Calculated properties

* elemental silicon, Pt–O complex (Pt_Si–O_i), charge +1, spin 1/2, about Cs symmetry, nucleus: Si with 4 Si at 2.35 to 2.36 Å, 5.84 Å from the atom with the most spin, mean of 2 alike: DD-PBE0 on HSE06 geometries (remark: probably depends on the cell's size) integrated spin magnetization in the atom's Voronoi volume 0.021 electrons